OFR2 predicts that Y_Ti in C11b Ti2Pd (site fraction 1/18) (remark: doubtful: it includes the strain energy of another functional's geometry) has an energy of substitution of 1.00 eV.

SCAN+rVV10 predicts that vanadium incorporated on the niobium sublattice in Li2NbO3 (No. 12) (site fraction 1/6) has a M_tot per cell of 2.001 μB and a largest local spin magnetic moment μ_spin of 1.751 μB.

r2SCAN meta-GGA gives Hf substituting for Sc in thortveitite-type Sc2Ge2O7 (C2/m) (1 in 6) a lattice constant a of 6.588 angstrom, a lattice parameter b of 8.689 angstrom, a unit-cell edge length c of 4.960 angstrom, a doped-site bond distance d_avg, averaged over the 6 nearest neighbours of 2.093 angstrom and a change in average atomic volume of 1.123 %.

DFT (PBEsol) gives La substituting for Ba (site 2 of 2) in Ba2SiTe4 (P21/m) (1 in 8) an energy of substitution of 0.82 eV.

SOGGA gives a neutral In-on-As antisite (site 5 of 5) in In6NAs5 (P3m1) (36-atom cell) a calculated E_gap (HOMO-LUMO) of 0.000 eV.

HSE06 hybrid DFT predicts that neutral V_Ta (site 1 of 2) in MgZrTa2O8 (No. 3) (24-atom host supercell, chemical potentials taken from the elemental phases) (remark: doubtful: it includes the strain energy of another functional's geometry) has a formation enthalpy of 18.70 eV.

r2SCAN+rVV10 predicts that Ti substituting for Zn in chalcopyrite ZnGeAs2 (I-42d) (1 in 8) has an energy of substitution of 0.46 eV.

SevenNet-l3i5 (machine-learned potential) gives Ba2Ga3Si (11-20) (No. 187) (8.6 Å slab) a surface energy σ of 0.53 J/m².

DFT (PBEsol) gives KUF6 (11-20) (No. 148) (3.8 Å slab) a surface energy σ of 0.05 J/m².

HSE06 hybrid DFT predicts that neutral Mo_Nb (next to 4 Mo and 4 Nb) in Nb2VMo (No. 216) (32-atom host supercell, chemical potentials taken from the elemental phases) (remark: doubtful: it includes the strain energy of another functional's geometry) has a formation enthalpy of -0.28 eV.

r2SCAN+rVV10 gives CaGa2AsPO7 (No. 146) (remark: doubtful: it includes the strain energy of another functional's geometry) a mixing energy relative to CaGa2As2O7 and CaGa2P2O7 in the R32 structure of 0.317 meV atom⁻¹.

WC gives RbKCdO2 (No. 107) (remark: doubtful: it includes the strain energy of another functional's geometry) a formation energy of -1.20 eV per atom.

TM gives O_N in ScHfN2 (No. 194) (site fraction 1/16) an average DOS within approximately ±0.4 eV of the Fermi level of 0.289 states/eV per atom.

HSE06 hybrid DFT gives Hf3Zr2CN4 (110) (No. 107) (6.8 Å slab) (remark: doubtful: it includes the strain energy of another functional's geometry) a surface energy σ of 1.52 J/m².

r2SCAN+rVV10+SOC predicts that Te_S (next to 2 Mo and 1 V) in ZrMo2VS8 (No. 25) (site fraction 1/16) has an energy of substitution of 0.95 eV.

BEEF-vdW gives CaPtAl (010) (No. 57) (7.5 Å slab) an electron work function of 3.53 eV.

GAM predicts that LaIrGe2 (001) (No. 63) (8.7 Å slab) (remark: doubtful: it includes the strain energy of another functional's geometry) has a surface energy σ of 0.81 J/m².

MS-B86bl predicts that CaY4Rh5 (101) (No. 123) (10.0 Å slab) has an electron work function of 3.02 eV.

SG4 predicts that Mg3CuZn2CdSi2 (No. 38) has a V/N of 16.9 Å3/atom.

HSE06 hybrid DFT predicts that neutral O_i in Ti5Sn3O (No. 193) (supercell size: 36 atoms) has an average DOS within approximately ±0.4 eV of the Fermi level of 0.442 states/eV per atom.

MACE-MPA-0 (machine-learned potential) predicts that Ag_Ni (6-fold site) in CaNi5In (No. 12) (site fraction 1/30) has an energy of substitution of 0.41 eV.

rVV10 predicts that a neutral Mo-on-Te antisite (site 1 of 4) in TiMo3Te8 (Cm) (24-atom cell) has an average DOS within approximately ±0.4 eV of the Fermi level of 0.391 states/eV per atom.

r2SCAN meta-GGA gives PtCu4 (110) (No. 139) (5.8 Å slab) a calculated bandgap of 0.00 eV.

DFT (PBEsol) gives Hf_Ca (7-fold site) in Ca5Ir3O12 (No. 189) (site fraction 1/10) (remark: doubtful: the average over energy may be far from the value at the Fermi level itself, and can even change the other way) an average DOS within approximately ±0.4 eV of the Fermi level of 0.470 states/eV per atom.